r²SCAN+rVV10 run on H on F-saturated Si(100)-2×1 (one F per dimer atom), coverage of 0.85 nm⁻² (remark: a bond of the surface opens) finished: shortest bond from adsorbate H to surface Si = 1.49 Å